First-principles data

Q: What does r²SCAN+rVV10 give for amorphous 46.1ZrO2·41.6HfO2·12.4La2O3 (remark: a learned potential made the glass; this method failed its lab check; its conductivities tend to be low)?
A: The Allen-Feldman thermal conductivity (100 K) is 0.411 W/(m K), the Allen-Feldman thermal conductivity (150 K) is 0.568 W/(m K), the Allen-Feldman thermal conductivity (200 K) is 0.682 W/(m K), the Allen-Feldman thermal conductivity (250 K) is 0.763 W/(m K), the Allen-Feldman thermal conductivity (400 K) is 0.888 W/(m K) and the Allen-Feldman thermal conductivity (500 K) is 0.926 W/(m K).

Q: What does r²SCAN+rVV10 give for amorphous 82.8SiO2·7.5K2O·9.7MgO (remark: a learned potential made the glass; the cells have voids; this method failed its lab check; its conductivities tend to be low)?
A: The Allen-Feldman thermal conductivity (600 K) is 0.979 W/(m K).

Q: What does r²SCAN+rVV10 give for amorphous 95ZrO2·5SrO (remark: a learned potential made the glass; this method failed its lab check; its conductivities tend to be low)?
A: The Allen-Feldman thermal conductivity (100 K) is 0.492 W/(m K), the Allen-Feldman thermal conductivity (150 K) is 0.706 W/(m K), the Allen-Feldman thermal conductivity (200 K) is 0.857 W/(m K), the Allen-Feldman thermal conductivity (250 K) is 0.961 W/(m K), the Allen-Feldman thermal conductivity (400 K) is 1.12 W/(m K) and the Allen-Feldman thermal conductivity (500 K) is 1.17 W/(m K).

Q: What does r²SCAN+rVV10 give for amorphous Hf60Al40 oxide (remark: a learned potential made the glass; this method failed its lab check; its conductivities tend to be low)?
A: The Allen-Feldman thermal conductivity (600 K) is 1.09 W/(m K).

Q: What does r²SCAN+rVV10 give for a-Ge19Sb49S32 (remark: a learned potential made the glass; this method failed its lab check; its conductivities tend to be low)?
A: The Allen-Feldman thermal conductivity (600 K) is 0.164 W/(m K).

Q: What does r²SCAN+rVV10 give for a-Ge5Te32Se63 (remark: a learned potential made the glass; this method failed its lab check; its conductivities tend to be low)?
A: The Allen-Feldman thermal conductivity (100 K) is 0.127 W/(m K), the Allen-Feldman thermal conductivity (150 K) is 0.131 W/(m K), the Allen-Feldman thermal conductivity (200 K) is 0.133 W/(m K), the Allen-Feldman thermal conductivity (250 K) is 0.134 W/(m K), the Allen-Feldman thermal conductivity (400 K) is 0.135 W/(m K) and the Allen-Feldman thermal conductivity (500 K) is 0.135 W/(m K).

Task: estimate the r²SCAN+rVV10 result for a-Hf0.56Zr0.32Al0.12O1.637N0.202 (remark: a learned potential made the glass; this method failed its lab check; its conductivities tend to be low).
Answer: Allen-Feldman thermal conductivity (600 K) 1.01 W/(m K)

Q: What does r²SCAN+rVV10 give for amorphous 87HfO2·13Al2O3 (remark: a learned potential made the glass; this method failed its lab check; its conductivities tend to be low)?
A: The Allen-Feldman thermal conductivity (600 K) is 1.02 W/(m K).

Task: estimate the r²SCAN+rVV10 result for amorphous 50Al2O3·50B2O3 (remark: a learned potential made the glass; this method failed its lab check; its conductivities tend to be low).
Answer: Allen-Feldman thermal conductivity (100 K) 0.413 W/(m K), Allen-Feldman thermal conductivity (150 K) 0.604 W/(m K), Allen-Feldman thermal conductivity (200 K) 0.746 W/(m K), Allen-Feldman thermal conductivity (250 K) 0.852 W/(m K), Allen-Feldman thermal conductivity (400 K) 1.04 W/(m K) and Allen-Feldman thermal conductivity (500 K) 1.11 W/(m K)

Task: estimate the r²SCAN+rVV10 result for amorphous 73.3Al2O3·17.1La2O3·9.5SiO2 (remark: a learned potential made the glass; this method failed its lab check; its conductivities tend to be low).
Answer: Allen-Feldman thermal conductivity (100 K) 0.429 W/(m K), Allen-Feldman thermal conductivity (150 K) 0.648 W/(m K), Allen-Feldman thermal conductivity (200 K) 0.815 W/(m K), Allen-Feldman thermal conductivity (250 K) 0.938 W/(m K), Allen-Feldman thermal conductivity (400 K) 1.15 W/(m K) and Allen-Feldman thermal conductivity (500 K) 1.21 W/(m K)

Q: What does r²SCAN+rVV10 give for amorphous 44.6Ta2O5·26.8Bi2O3·21.4TiO2·7.1Nb2O5 (remark: a learned potential made the glass; this method failed its lab check; its conductivities tend to be low)?
A: The Allen-Feldman thermal conductivity (600 K) is 0.743 W/(m K).

Task: estimate the r²SCAN+rVV10 result for a-Al0.65Ca0.19B0.16O1.302N0.069 (remark: a learned potential made the glass; this method failed its lab check; its conductivities tend to be low).
Answer: Allen-Feldman thermal conductivity (600 K) 1.30 W/(m K)

Q: What does r²SCAN+rVV10 give for a-Ge19Te74S7 (remark: a learned potential made the glass; this method failed its lab check; its conductivities tend to be low)?
A: The Allen-Feldman thermal conductivity (600 K) is 0.123 W/(m K).

Q: What does r²SCAN+rVV10 give for amorphous As24S76 (remark: a learned potential made the glass; this method failed its lab check; its conductivities tend to be low)?
A: The Allen-Feldman thermal conductivity (600 K) is 0.171 W/(m K).

Task: estimate the r²SCAN+rVV10 result for amorphous 71Al2O3·29B2O3 (remark: a learned potential made the glass; this method failed its lab check; its conductivities tend to be low).
Answer: Allen-Feldman thermal conductivity (600 K) 1.53 W/(m K)

Task: estimate the r²SCAN+rVV10 result for amorphous 54.5PbO·16.4Nb2O5·24.2HfO2·4.8Bi2O3 (remark: a learned potential made the glass; this method failed its lab check; its conductivities tend to be low).
Answer: Allen-Feldman thermal conductivity (100 K) 0.275 W/(m K), Allen-Feldman thermal conductivity (150 K) 0.364 W/(m K), Allen-Feldman thermal conductivity (200 K) 0.431 W/(m K), Allen-Feldman thermal conductivity (250 K) 0.480 W/(m K), Allen-Feldman thermal conductivity (400 K) 0.557 W/(m K) and Allen-Feldman thermal conductivity (500 K) 0.581 W/(m K)

Task: estimate the r²SCAN+rVV10 result for amorphous Bi59Nb41 oxide (remark: a learned potential made the glass; this method failed its lab check; its conductivities tend to be low).
Answer: Allen-Feldman thermal conductivity (600 K) 0.669 W/(m K)

Q: What does r²SCAN+rVV10 give for amorphous Ta52Ba19Ga17Ge12 oxide (remark: a learned potential made the glass; this method failed its lab check; its conductivities tend to be low)?
A: The Allen-Feldman thermal conductivity (600 K) is 0.661 W/(m K).

Q: What does r²SCAN+rVV10 give for a-Si62N7O7H24 (ρ = 2.115 g/cm³) (remark: a learned potential made the glass; the alloy has partly unmixed; this method failed its lab check; its conductivities tend to be low)?
A: The Allen-Feldman thermal conductivity (600 K) is 0.606 W/(m K).

Task: estimate the r²SCAN+rVV10 result for a-Si37C38H25 (at.%, ρ = 1.793 g/cm³) (remark: a learned potential made the glass; this method failed its lab check; its conductivities tend to be low).
Answer: Allen-Feldman thermal conductivity (600 K) 0.786 W/(m K)

Task: estimate the r²SCAN+rVV10 result for a-As40Te42Se18 (remark: a learned potential made the glass; this method failed its lab check; its conductivities tend to be low).
Answer: Allen-Feldman thermal conductivity (600 K) 0.125 W/(m K)

Q: What does r²SCAN+rVV10 give for amorphous 50SrO·50ZrO2 (remark: a learned potential made the glass; this method failed its lab check; its conductivities tend to be low)?
A: The Allen-Feldman thermal conductivity (100 K) is 0.419 W/(m K), the Allen-Feldman thermal conductivity (150 K) is 0.552 W/(m K), the Allen-Feldman thermal conductivity (200 K) is 0.640 W/(m K), the Allen-Feldman thermal conductivity (250 K) is 0.700 W/(m K), the Allen-Feldman thermal conductivity (400 K) is 0.789 W/(m K) and the Allen-Feldman thermal conductivity (500 K) is 0.815 W/(m K).

Task: estimate the r²SCAN+rVV10 result for amorphous Si85Mg15 oxynitride with 50% N (remark: a learned potential made the glass; this method failed its lab check; its conductivities tend to be low).
Answer: Allen-Feldman thermal conductivity (600 K) 1.44 W/(m K)

Q: What does r²SCAN+rVV10 give for amorphous Zr74Hf20Si6 oxide (remark: a learned potential made the glass; this method failed its lab check; its conductivities tend to be low)?
A: The Allen-Feldman thermal conductivity (100 K) is 0.447 W/(m K), the Allen-Feldman thermal conductivity (150 K) is 0.637 W/(m K), the Allen-Feldman thermal conductivity (200 K) is 0.775 W/(m K), the Allen-Feldman thermal conductivity (250 K) is 0.872 W/(m K), the Allen-Feldman thermal conductivity (400 K) is 1.02 W/(m K) and the Allen-Feldman thermal conductivity (500 K) is 1.07 W/(m K).

Task: estimate the r²SCAN+rVV10 result for amorphous 57.9HfO2·16.4Al2O3·9.4La2O3·16.4ZrO2 (remark: a learned potential made the glass; this method failed its lab check; its conductivities tend to be low).
Answer: Allen-Feldman thermal conductivity (600 K) 0.969 W/(m K)

Q: What does r²SCAN+rVV10 give for amorphous 50.4In2O3·49.6ZnO (remark: a learned potential made the glass; this method failed its lab check; its conductivities tend to be low)?
A: The Allen-Feldman thermal conductivity (100 K) is 0.449 W/(m K), the Allen-Feldman thermal conductivity (150 K) is 0.580 W/(m K), the Allen-Feldman thermal conductivity (200 K) is 0.670 W/(m K), the Allen-Feldman thermal conductivity (250 K) is 0.730 W/(m K), the Allen-Feldman thermal conductivity (400 K) is 0.820 W/(m K) and the Allen-Feldman thermal conductivity (500 K) is 0.846 W/(m K).

Q: What does r²SCAN+rVV10 give for a-Ge15Sb13Te72 (remark: a learned potential made the glass; this method failed its lab check; its conductivities tend to be low)?
A: The Allen-Feldman thermal conductivity (600 K) is 0.142 W/(m K).

Q: What does r²SCAN+rVV10 give for amorphous Zn35In26Si26Hf13 oxide (remark: a learned potential made the glass; this method failed its lab check; its conductivities tend to be low)?
A: The Allen-Feldman thermal conductivity (100 K) is 0.383 W/(m K), the Allen-Feldman thermal conductivity (150 K) is 0.498 W/(m K), the Allen-Feldman thermal conductivity (200 K) is 0.576 W/(m K), the Allen-Feldman thermal conductivity (250 K) is 0.631 W/(m K), the Allen-Feldman thermal conductivity (400 K) is 0.721 W/(m K) and the Allen-Feldman thermal conductivity (500 K) is 0.750 W/(m K).

Task: estimate the r²SCAN+rVV10 result for amorphous Ba10Te90 oxide (remark: a learned potential made the glass; this method failed its lab check; its conductivities tend to be low).
Answer: Allen-Feldman thermal conductivity (100 K) 0.290 W/(m K), Allen-Feldman thermal conductivity (150 K) 0.366 W/(m K), Allen-Feldman thermal conductivity (200 K) 0.418 W/(m K), Allen-Feldman thermal conductivity (250 K) 0.455 W/(m K), Allen-Feldman thermal conductivity (400 K) 0.517 W/(m K) and Allen-Feldman thermal conductivity (500 K) 0.536 W/(m K)

Task: estimate the r²SCAN+rVV10 result for amorphous 64.4ZnO·22.6MgO·7.9Ga2O3·5.1Al2O3 (remark: a learned potential made the glass; this method failed its lab check; its conductivities tend to be low).
Answer: Allen-Feldman thermal conductivity (100 K) 0.466 W/(m K), Allen-Feldman thermal conductivity (150 K) 0.617 W/(m K), Allen-Feldman thermal conductivity (200 K) 0.718 W/(m K), Allen-Feldman thermal conductivity (250 K) 0.787 W/(m K), Allen-Feldman thermal conductivity (400 K) 0.892 W/(m K) and Allen-Feldman thermal conductivity (500 K) 0.924 W/(m K)

Q: What does r²SCAN+rVV10 give for a-SiO1.172N0.552 (remark: a learned potential made the glass; this method failed its lab check; its conductivities tend to be low)?
A: The Allen-Feldman thermal conductivity (100 K) is 0.447 W/(m K), the Allen-Feldman thermal conductivity (150 K) is 0.673 W/(m K), the Allen-Feldman thermal conductivity (200 K) is 0.838 W/(m K), the Allen-Feldman thermal conductivity (250 K) is 0.961 W/(m K), the Allen-Feldman thermal conductivity (400 K) is 1.18 W/(m K) and the Allen-Feldman thermal conductivity (500 K) is 1.26 W/(m K).

Q: What does r²SCAN+rVV10 give for a-Si29C34N18H19 (at.%, ρ = 2.584 g/cm³) (remark: a learned potential made the glass; this method failed its lab check; its conductivities tend to be low)?
A: The Allen-Feldman thermal conductivity (100 K) is 0.462 W/(m K), the Allen-Feldman thermal conductivity (150 K) is 0.743 W/(m K), the Allen-Feldman thermal conductivity (200 K) is 0.951 W/(m K), the Allen-Feldman thermal conductivity (250 K) is 1.10 W/(m K), the Allen-Feldman thermal conductivity (400 K) is 1.35 W/(m K) and the Allen-Feldman thermal conductivity (500 K) is 1.43 W/(m K).